## In₃AlAs₄ (space group Cc, no. 9)
DFT (LDA) results
energy measured from that of the Cm ordering with an unlike-pair fraction of 42%: 0.097 meV per atom

## In₃AlSb₄ (space group Cm, no. 8)
optB88-vdW results
remark: doubtful: it includes the strain energy of another functional's geometry
energy measured from that of the Cm ordering with an unlike-pair fraction of 42%: 5.402 meV per atom

## SnSi₃Ge₄ (space group Pm, no. 6)
DFT-r2SCAN results
energy measured from that of the Cm ordering with an unlike-pair fraction of 42%: -6.162 meV per atom

## In₃GaN₄ (space group Cm, no. 8), Cm order with 46% unlike pairs
SevenNet-0 (machine-learned potential) results
energy measured from that of the Cm ordering with an unlike-pair fraction of 42%: -10.75 meV per atom

## In₄AsP₃ (space group Pm, no. 6)
DFT-PBEsol results
remark: doubtful: it includes the strain energy of another functional's geometry
energy measured from that of the Cm ordering with an unlike-pair fraction of 42%: -0.857 meV per atom